* H-adatom-decorated Fe_W in isolated 1L 2H-WS$_2$: HSE (remark: a hybrid suits the metal reservoir poorly; not checked against measurements) formation energy when neutral (from bcc Fe, H2 gas and bcc W) 3.71 eV
* sulfur vacancy in an isolated 2H-phase MoS$_2$ monolayer stretched biaxially by 4%: r2SCAN+rVV10 (remark: not checked against measurements) q = 0 formation energy w.r.t. α-S 3.45 eV, formation energy in charge state 0 with the chemical potentials at the Mo-rich limit 2.14 eV, formation energy in charge state 0 with the chemical potentials at the S-rich limit 3.45 eV
* vacancy–substitutional complex V_Se–Ta_W in a freestanding 2H-WSe$_2$ sheet: rev-vdW-DF2 (remark: a carrier spreads over the cell; not checked against measurements) formation energy when neutral (from bcc Ta, bcc W and solid Se) 2.02 eV
* sulfur atom replacing selenium in a free-standing GaSe monolayer: HSE (remark: a lower bound, as the guest's own compounds aren't counted; not checked against measurements) E$_f$(q = 0), Ga-rich, μ_S = μ(α-S) -1.52 eV, E$_f$(q = 0), Se-rich, μ_S = μ(α-S) -0.10 eV
* free-standing 2H-MoSe$_2$ monolayer with an adsorbed Cl atom: r2SCAN+rVV10 (remark: not checked against measurements) neutral defect formation energy referenced to Cl$_2$ gas 0.29 eV
* substitutional defect (NO)_Te in an unsupported 2H-MoTe$_2$ monolayer: HSE (remark: a lower bound, as the guest's own compounds aren't counted; not checked against measurements) formation energy of the defect in its neutral state, Mo-rich, with N from N$_2$ gas and O from O$_2$ gas 0.34 eV, formation energy of the defect in its neutral state, Te-rich, with N from N$_2$ gas and O from O$_2$ gas 0.84 eV
* Ta-for-B substitution in a suspended h-BN monolayer: r2SCAN+rVV10 (remark: depends on the cell's size; not checked against measurements) ΔE$_f$(D⁰) with bcc Ta and α-B reservoirs 6.47 eV